{"formula": "amorphous HfO2 with 6.7 OH per nm²", "case": "reaction O-H* + Hf(NMe2)4 → O-Hf(NMe2)3* + HNMe2 (Hf(NMe2)4 = tetrakis(dimethylamido)hafnium) at a full inhibitor layer of trichloro(propyl)silane (bound by Si(nPr)Cl3 + H* → SiC3H7Cl2* + HCl; 2.5 per nm²), less one molecule per cell,, 1.19 nm² cell, gas at 10 Pa", "xc": "transition-state theory on ωB97M-V//r2SCAN+rVV10", "remark": "not checked against measurements; a surface atom is drawn up, over an unknown barrier; one patch of a glass that a learned potential made; with estimated vibrations", "250 °C desorption rate constant of the gaseous product, as log10(k/s⁻¹)": 12.5}
{"formula": "amorphous Si3N4 with 4.3 NH2 and 4.3 NH per nm²", "case": "reaction N-H* + Si2H6 → N-SiH2(SiH3)* + H2, 1.16 nm² cell, gas at 10 Pa", "xc": "transition-state theory on optB88-vdW//r2SCAN+rVV10", "remark": "not checked against measurements; its edge-sharing tetrahedra may be unusually reactive; one patch of a glass that a learned potential made; the slab has a lower form", "250 °C desorption rate constant of the gaseous product, as log10(k/s⁻¹)": 12.8}
{"formula": "OH-terminated a-WO3 (4.1 OH/nm²) as a model for tungsten native oxide", "case": "reaction [C4H9S]* + MoO2Cl2 → Cl* + [C4H9S]MoO2Cl at a full inhibitor layer of butanethiol (bound by BuSH + OH* → C4H9S* + H2O; 4.1 per nm²), 1.46 nm² supercell, gas pressure 10 Pa", "xc": "transition-state theory on HSE06-D3(BJ)//r2SCAN+rVV10", "remark": "not checked against measurements; one patch of a glass that a learned potential made; the separated products may be too high; with estimated vibrations", "400 °C desorption rate constant of the gaseous product, as log10(k/s⁻¹)": 11.7}
{"formula": "amorphous Al2O3 with 7.2 OH per nm²", "case": "reaction O-H* + MoO2Cl2 → O-MoO2Cl* + HCl at a full inhibitor layer of acetylacetone (enol) (bound by Hacac + OH* → C5H7O2* + H2O; 3.6 per nm²), 1.11 nm² cell, gas at 10 Pa", "xc": "transition-state theory on r2SCAN+rVV10", "remark": "not checked against measurements; one patch of a glass that a learned potential made; the slab has a lower form; with estimated vibrations", "400 °C desorption rate constant of the gaseous product, as log10(k/s⁻¹)": 12.5, "decadic logarithm of the reaction probability per incident molecule at 400 °C": -10.2}
{"formula": "Ge(100)-(2×1), with one H on each dimer atom", "case": "reaction Ge-H* + SiH3Me → Ge-SiH2Me* + H2 (SiH3Me = methylsilane), 1.28 nm² cell, gas at 10 Pa", "xc": "transition-state theory on HSE06-D3(BJ)//r2SCAN+rVV10", "remark": "not checked against measurements; other bonds change too", "250 °C desorption rate constant of the gaseous product, as log10(k/s⁻¹)": 12.5}
{"formula": "amorphous SiO2 with 4.1 OH per nm²", "case": "reaction O-H* + Ru(dmpd)2 → O-Ru(dmpd)* + Hdmpd (Ru(dmpd)2 = bis(2,4-dimethylpentadienyl)ruthenium) at a full inhibitor layer of bis(dimethylamino)dimethylsilane (bound by SiMe2(NMe2)2 + H* → SiC4H12N* + C2H7N; 2.1 per nm²), less one molecule per cell,, 1.45 nm² cell, gas at 10 Pa", "xc": "transition-state theory on r2SCAN+rVV10", "remark": "not checked against measurements; one patch of a glass that a learned potential made; the reference layer relaxed to a lower form; the slab has a lower form; with estimated vibrations", "250 °C desorption rate constant of the gaseous product, as log10(k/s⁻¹)": 6.1, "decadic logarithm of the reaction probability per incident molecule at 250 °C": -10.4}
{"formula": "Cu2O(100) with bridging OH at an areal density of 5.6/nm², standing in for copper's native oxide", "case": "reaction [C2H5O]* + HfCl4 → Cl* + [C2H5O]HfCl3 at a full inhibitor layer of ethanol (bound by EtOH + OH* → C2H5O* + H2O; 5.6 per nm²), 1.43 nm² supercell, gas pressure 10 Pa", "xc": "transition-state theory on HSE06-D3(BJ)//r2SCAN+rVV10", "remark": "not checked against measurements; other bonds change too; the separated products may be too high; with estimated vibrations", "250 °C desorption rate constant of the gaseous product, as log10(k/s⁻¹)": 12.7}
{"formula": "NH2/OH/NH-terminated amorphous Si2N2O (1.7, 3.4 and 3.4 groups/nm², respectively)", "case": "reaction O-H* + SiMe3(NMe2) → O-SiMe3* + HNMe2 (SiMe3(NMe2) = (dimethylamino)trimethylsilane), 1.18 nm² supercell, gas pressure 10 Pa", "xc": "transition-state theory on optB88-vdW//r2SCAN+rVV10", "remark": "not checked against measurements; its edge-sharing tetrahedra may be unusually reactive; one patch of a glass that a learned potential made; the slab has a lower form", "250 °C desorption rate constant of the gaseous product, as log10(k/s⁻¹)": 12.4}